1. rhombohedral Cu3 Sr3 Zn1 [R3m, no. 160]: r²SCAN density 4.39 g/cm³, energy above competing phases 21 meV/atom, cohesive energy 2.75 eV/atom, states at Fermi level 0.57 per eV per atom
2. orthorhombic Br4 K1 Sb1 [Pnna, no. 52]: r2SCAN+rVV10 density 3.88 g/cm³, energy above competing phases 24 meV/atom, cohesive energy 2.71 eV/atom
3. rhombohedral As1 Hg1 I2 Sc1 [R3m, no. 160]: r2SCAN+rVV10 density 6.25 g/cm³, cohesive energy 2.93 eV/atom
4. cubic Mn1 Mo1 [Pm-3m, no. 221]: r²SCAN density 8.82 g/cm³, energy above competing phases 226 meV/atom, cohesive energy 4.20 eV/atom, states at Fermi level 1.09 per eV per atom
5. monoclinic B2 F7 Rb1 [C2, no. 5]: r2SCAN+rVV10 density 2.92 g/cm³, energy above competing phases 8 meV/atom, cohesive energy 5.13 eV/atom
6. monoclinic B2 Be1 O5 Zn1 [P21/c, no. 14]: r²SCAN density 3.55 g/cm³, energy above competing phases 43 meV/atom, cohesive energy 5.99 eV/atom
7. tetragonal N5 Ti4 [I4/m, no. 87]: GGA-PBEsol density 4.84 g/cm³, states at Fermi level 0.21 per eV per atom
8. AcTe2Se [Cmcm], no spin: r2SCAN+rVV10 density 7.36 g/cm³, cohesive energy 4.36 eV/atom, states at Fermi level 0.162 per eV per atom
9. SrPdC3 [P6/mmm]: r²SCAN density 5.09 g/cm³, energy above competing phases -13 meV/atom, cohesive energy 6.02 eV/atom, states at Fermi level 0.34 per eV per atom
10. orthorhombic Ba1 P2 W2 [Amm2, no. 38]: r²SCAN density 7.61 g/cm³, energy above competing phases 59 meV/atom, cohesive energy 5.57 eV/atom, states at Fermi level 0.39 per eV per atom
11. hexagonal La3 Sb5 Zr1 [P63/mcm, no. 193]: r2SCAN+rVV10 density 7.24 g/cm³, energy above competing phases -16 meV/atom, cohesive energy 4.88 eV/atom, states at Fermi level 0.35 per eV per atom
12. Li2PoO3 [C2/m]: r²SCAN density 6.38 g/cm³, energy above competing phases 137 meV/atom, cohesive energy 3.79 eV/atom
13. tetragonal Fe1 Ir4 Mn1 [P4/mmm, no. 123]: r²SCAN density 17.83 g/cm³, energy above competing phases 58 meV/atom, cohesive energy 6.24 eV/atom, states at Fermi level 0.71 per eV per atom
14. Ba4HgGa [P4/mmm]: r²SCAN density 5.04 g/cm³, energy above competing phases 5 meV/atom, cohesive energy 2.29 eV/atom, states at Fermi level 0.70 per eV per atom
15. AgMoO2(AsO4) [P212121]: r²SCAN density 5.00 g/cm³, energy above competing phases 29 meV/atom, cohesive energy 4.60 eV/atom
16. TaNbNF7 [P21]: r2SCAN+D4 density 3.98 g/cm³, energy above competing phases 52 meV/atom